Computed values

Calculations on La₂OY₂ (#123) with r2SCAN meta-GGA yield a DOS within ~0.4 eV of E_F of 0.921 states/eV per atom and a frequency of the highest optical mode at Γ in the computed cell of 367.7 cm-1.

Calculations on Al₂AuMg₄Pt₃ (#5) with r2SCAN meta-GGA yield a DOS within ~0.4 eV of E_F of 0.296 states/eV per atom and a frequency of the highest optical mode at Γ in the computed cell of 420.7 cm-1.

Calculations on Ag₂Cu₂MgSc (#44) with DFT-LDA yield a DOS within ~0.4 eV of E_F of 0.538 states/eV per atom.

With r2SCAN meta-GGA, we obtain for Co₆GeSi₂Zn₃ (#65) a DOS within ~0.4 eV of E_F of 0.539 states/eV per atom.

Calculations on GeHfSe₄ (#88) (+2.4% [100] uniaxial strain, lateral dimensions fixed) with GGA-PBEsol yield a DOS within ~0.4 eV of E_F of 0.315 states/eV per atom, a strain-induced change in total energy of 4.892 meV per atom and a tension-positive uniaxial stress of 2.783 GPa.

With vdW-DF-cx, we obtain for CdGa₄In (#119) a DOS within ~0.4 eV of E_F of 0.401 states/eV per atom.

Calculations on Hf2Pd3PtAu2 (C222) with r2SCAN+SOC yield a DOS within ~0.4 eV of E_F of 0.286 states/eV per atom.

With r2SCAN+D3(BJ), we obtain for titanium ditelluride (#8) a DOS within ~0.4 eV of E_F of 0.600 states/eV per atom.

Calculations on BaCu2 (Cmmm) with SOGGA yield a DOS within ~0.4 eV of E_F of 0.444 states/eV per atom.

Calculations on WMoCuAl9 (P312) with HSE06 hybrid DFT yield a DOS within ~0.4 eV of E_F of 0.391 states/eV per atom.

Calculations on Mn2Fe4Al3In3 (I4/mmm) with HSE06 hybrid DFT yield a DOS within ~0.4 eV of E_F of 0.302 states/eV per atom, a spin polarization around the Fermi energy of -8.64 % and a maximum spin magnetic moment on a single atom of 4.291 μB.

With GGA-PBEsol, we obtain for Fe₃NiTa₂ (#166) a DOS within ~0.4 eV of E_F of 1.067 states/eV per atom, a spin polarization around the Fermi energy of 6.89 %, a modulus of rigidity (Hill average) of 130.3 GPa, a Hill-averaged Young's modulus of 333.5 GPa, a C11 of 457.7 GPa and a C12 of 178.2 GPa.

With optB88-vdW, we obtain for ordered V₂Se₀.₇₅S₀.₂₅ (#107) a DOS within ~0.4 eV of E_F of 0.790 states/eV per atom.

Calculations on Al₂Ir₆Zn₃Zr (#71) ((100) biaxial strain, ε = +0.75%) with BLYP yield a DOS within ~0.4 eV of E_F of 0.243 states/eV per atom.

Calculations on CoTiNi2N (P4/mmm) with PBEsol+SOC (remark: doubtful) yield a DOS within ~0.4 eV of E_F of 1.392 states/eV per atom and a maximum spin magnetic moment on a single atom of 0.002 μB.

With rMS-RPBEl, we obtain for AlB2-type vanadium diboride (#191) a DOS within ~0.4 eV of E_F of 0.381 states/eV per atom.

With revTPSS, we obtain for HgMg₅O₆ (#123) a DOS within ~0.4 eV of E_F of 0.033 states/eV per atom.

With GGA-PBEsol, we obtain for CSi₅ (#8) a DOS within ~0.4 eV of E_F of 0.144 states/eV per atom.

With SOGGA, we obtain for CuGe2Sb3 (Cm) a DOS within ~0.4 eV of E_F of 0.204 states/eV per atom.

Calculations on GeMoO₂ (#12) with HSE06 hybrid DFT (remark: doubtful) yield a DOS within ~0.4 eV of E_F of 0.292 states/eV per atom.

With GGA-PBEsol, we obtain for Ni5AuSn6 (R-3) (-0.75% biaxial strain in the (0001) plane) a DOS within ~0.4 eV of E_F of 0.476 states/eV per atom, a strain-induced change in total energy of 1.150 meV per atom and an average in-plane normal stress (+ tensile, − compressive) of -1.401 GPa.

With HISS, we obtain for Sr2PdPtSn6 (Amm2) a DOS within ~0.4 eV of E_F of 0.274 states/eV per atom and an alloy formation enthalpy from the I4mm parent compounds SrPdSn₃ and SrPtSn₃ of 3.155 meV per atom.

With rev-vdW-DF2, we obtain for Cr₂Ni₃Pt₃ (#69) a DOS within ~0.4 eV of E_F of 1.257 states/eV per atom, a spin polarization around the Fermi energy of 61.52 % and a maximum spin magnetic moment on a single atom of 2.530 μB.

Calculations on Al₂SrZn₂ (#69) with BLYP yield a DOS within ~0.4 eV of E_F of 0.412 states/eV per atom.